First-principles data

CH3CH(CH2)OH adsorbed on Co(0001)
functional: rev-vdW-DF2
shortest C-Co distance (adsorbate C, surface Co): 2.09 Å
shortest O-Co distance (adsorbate O, surface Co): 2.11 Å
longest C-C bond length in the adsorbate: 1.53 Å
d(C–O) in the adsorbate: 1.46 Å

CH3CH(CH)CH3 on the mixed aluminum/cobalt-terminated CoAl (110) surface
functional: rev-vdW-DF2
remark: some starts fell apart, so it may be short-lived
shortest C-Co distance (adsorbate C, surface Co): 1.84 Å
shortest C-Al distance (adsorbate C, surface Al): 2.48 Å
shortest H-Co distance (adsorbate H, surface Co): 1.55 Å
d(C–H) in the adsorbate: 1.30 Å
longest C-C bond length in the adsorbate: 1.54 Å